First-principles data

free-standing (011) slab of monoclinic (P21/c) Hf$_{0.5}$Zr$_{0.5}$O$_2$ with 8 cation layers, Hf/Zr/Hf/Zr plane sequence, 3 substitutional NH on O sites per side per 38 Å² cell by r²SCAN+rVV10 (remark: not checked against measurements; sensitive to the arrangement of H) → percent change in the distance between cation planes 7 and 8 with respect to the bulk (counting from the side with the higher vacuum level) -11.0 %
one K atom on free-standing monolayer GaSe with one Se vacancy in the upper face by HSE06+rVV10 on r²SCAN+rVV10 geometries (remark: not checked against measurements; may not be converged) → penetration barrier from above, relative to the landing site 3.52 eV, ΔE‡ for upward passage through the sheet, relative to the landing site on the lower face 3.53 eV
electron-impact dissociative attachment of GaHCl gas forming GaCl and H⁻ by r²SCAN-D4//ωB97X-D3(BJ) (remark: not checked against measurements) → thermochemical threshold E$_{th}$(0 K) 0.44 eV
gas-phase reaction SiH3(StBu) → SiH3(SH) + Me2C=CH2 by CCSD(T)//PBE0-D3(BJ) (remark: not checked against measurements) → single-step enthalpy barrier at 298 K 233.0 kJ/mol
bare Al(111) slab, Mo atom (in MoO2; bonded to 2 O, and to 9 Al of the surface) of the adsorbed product of the step MoO2Cl* → MoO2* + Cl* (earlier: MoO2Cl2 dissociates at its bond to Cl), θ = 0.91 nm⁻² by RPBE ΔSCF on r²SCAN+rVV10 geometries (remark: not checked against measurements; the product may have lower forms; less sure for a transition metal in a compound) → Mo 3d5/2 XPS chemical shift vs. Mo bonded to 2 O and 2 Cl in MoO$_2$Cl$_2$ vapor with the adsorbate-free surface's work function added -7.84 eV
amorphous HfO2, reaction Hf-O + H2O → Hf-OH + H-O of one molecule with one Hf-O bond, at one 2.21 Å bond picked as typical, with the attacked Hf bonded to 6 O, and the leaving O to 4 Hf at angles of 92°, 97° and 121° to the bond by rev-vdW-DF2 on r²SCAN+rVV10 geometries (remark: not checked against measurements; a learned potential made the glass; other bonds change too; the search is unsure in glasses with a metal) → energy of the pre-reaction complex relative to the gas-phase molecule and the bare glass 0.99 eV
asymmetric 48.9° grain boundary (1 -4 0)/(-10 -2 7) (Σ51) in CsCl-type IrAl by PBEsol + Landauer transport (remark: the same calculation in r2SCAN missed its lab check on pure metals' clean boundaries; may not be converged) → specific resistance (resistance × area) 8.01 fΩ m², electron reflection coefficient R (mean), (1 $\bar{4}$ 0) side incidence 73.1 %, electron reflection coefficient R (mean), ($\bar{1}$0 $\bar{2}$ 7) side incidence 72.3 %, Landauer conductance per unit area 0.09066 ×10¹⁵ S/m²
baddeleyite (zirconia), substitutional antimony impurity at the zirconium site, charge state -1 by DFT (r2SCAN) → O Bader charge (one atom, 4.5 Å from the defect center) -1.30 e
SiO$_2$ (amorphous, 4.1 surface OH per nm²), Cl atom (in AlCl; bonded to Al) of the adsorbed product of the step O-H* + O-AlMeCl* → (O)2AlCl* + CH4 (earlier: AlMe2Cl monomer binds at O-H and loses Me as CH4), θ = 0.69 nm⁻² by r²SCAN+rVV10 (remark: one small patch, and a learned potential made the glass; the surface is metastable, as it has a lower form; the product may have lower forms) → Cl–Al bond length 2.11 Å, height h above the top non-H atom of the adsorbate-free slab 1.8 Å
crystalline InGaZnO$_4$ (R3m) at a substitutional W doping level of 1.4×10²¹/cm³ (Zn-site fraction 11.1%), host crystal with unmixed Ga and Zn layers at its undoped r2SCAN lattice constants, regularly spaced neutral dopants on sites with mirror symmetry only, without spin-orbit effects by LAK on r²SCAN geometries (remark: the same calculation in HSE06 missed its lab check) → calculated change in the gap between the host-like VBM and CBM on doping 0.152 eV
amorphous phase of In-Ga-Zn-O with 4:1:1 cation stoichiometry, In atom (neighbours O at 2.09, 2.11, 2.12 and 2.17 Å; nearest metal In at 3.16 Å; 2.32 Å from the defect) with the most spin in its sphere at an O vacancy (charge +1; the missing O was bonded to 3 In and 1 Zn; nearest metals In at 2.2 Å, In at 2.3 Å, Zn at 2.6 Å, In at 2.6 Å and Ga at 3.3 Å) by LAK on r²SCAN geometries (remark: not checked against measurements; a learned potential made the glass; it may ionize in a larger cell; the isotropic part lacks core polarization; this form is never the stable one in HSE06) → ¹¹⁵In isotropic hyperfine coupling constant 2162 MHz, ¹¹⁵In A-tensor principal value (smallest by absolute value) 2113 MHz, principal hyperfine parameter A$_{ii}$ of ¹¹⁵In (second largest in magnitude) 2117 MHz, largest-magnitude principal value of the ¹¹⁵In hyperfine tensor 2255 MHz
the gas-phase reaction AlF3 + NH3 → AlF2(NH2) + HF by PBE0-D3(BJ) (remark: not checked against measurements) → ΔrH(298 K) 69.5 kJ/mol, reaction entropy at a temperature of 298 K and a pressure of 1 bar 3 J/(mol K)
4H-SiC in P63mc, Nb on C's site, 4H polytype, quasi-cubic (k) C site, charge +2, 1 unpaired electron, Nb relaxed off the site, no free-carrier scattering, averaged over directions by PBEsol (partly with r²SCAN force constants) + T-matrix and Boltzmann transport (remark: the same calculation in r2SCAN missed its lab check on dopants that give free carriers; the defect's scattering is probably a little low; leaves out scattering by the defect's spin or reorientation; from a small supercell, whose images affect the defect strongly) → critical defect density n$_c$ for a 10% loss of lattice thermal conductivity (LTC) at room temperature 1.1e+18 cm⁻³, critical defect density n$_c$ for a 50% loss of lattice thermal conductivity (LTC) at room temperature 2.3e+19 cm⁻³
Ru(0001) (clean surface), reaction HfCl4 → HfCl3* + Cl* at a full inhibitor layer of thiophene (bound by thiophene → C4H4S*; 2.5 per nm²), 1.57 nm² surface unit cell by rev-vdW-DF2//r²SCAN+rVV10 (remark: not checked against measurements) → reaction energy before product desorption, relative to the separated reactants -0.86 eV
surface-bound MoF$_6$ on silicon-terminated tetragonal MoSi$_2$(112) by detailed balance with unit sticking on optB88-vdW//rev-vdW-DF2 (remark: the same calculation in rev-vdW-DF2 missed its lab check on binding energies) → log10 of the thermal desorption rate constant k$_{des}$ in s⁻¹ at 200 °C -13.1, log10 of the thermal desorption rate constant k$_{des}$ in s⁻¹ at 300 °C -8.3, log10 of the thermal desorption rate constant k$_{des}$ in s⁻¹ at 400 °C -4.9
copper in No. 225, isolated 0.89 nm thick (100) slab, 5-atomic-layer-thick film by DFT (r2SCAN) (remark: not checked against measurements) → formation energy per atom relative to the parent bulk crystal at 0 K 0.272 eV atom⁻¹, excess energy normalized by the nominal surface area at 0 K 1.70 J m⁻²